{"compound": "Nb₄Pt", "space_group": "#69", "method": "r²SCAN", "lowest q = 0 optical phonon frequency ν_opt (minus sign if imaginary) [cm-1]": 52.77}
{"compound": "TaIr₅", "space_group": "#65", "method": "SevenNet-0 (machine-learned potential)", "remark": "without LO-TO splitting", "highest phonon wavenumber at q = 0 (without LO–TO splitting) [cm-1]": 153}
{"compound": "ZrIr₂Pd", "space_group": "#123", "method": "GGA-PBEsol", "elastic constant C13 [GPa]": 201.2, "elastic constant C33 [GPa]": 381.8, "elastic constant C44 [GPa]": 174.8, "direction-averaged Drude plasma frequency [eV]": 5.616, "basal-plane Drude plasma energy ħω_p [eV]": 5.892, "c-axis unscreened plasma energy [eV]": 5.017}
{"compound": "BaSr3O4", "space_group": "Pm-3m", "system": "-2% biaxial strain in the (001) plane", "method": "r²SCAN", "lowest q = 0 optical phonon frequency ν_opt (minus sign if imaginary) [cm-1]": 10.98}
{"compound": "IrAl₅", "space_group": "#47", "system": "under biaxial strain of +2.4% in the (010) plane", "method": "HSE", "lowest q = 0 optical phonon frequency ν_opt (minus sign if imaginary) [cm-1]": 105.3}
{"compound": "Y2InP", "space_group": "C2/m", "method": "r²SCAN", "cell volume per atom [Å^3/atom]": 26.3}
{"compound": "HfZr₂VN₄", "space_group": "#47", "method": "GAM", "density of states within about 0.2 eV of the Fermi energy [states/eV per atom]": 0.368, "spin polarization near the Fermi level [%]": 19.75, "highest spin moment of any atom [Bohr magnetons]": 1.936}
{"compound": "Be₃Cd₂Zn₂S₇", "space_group": "#160", "method": "r²SCAN", "average electron effective mass [m_e]": 0.32}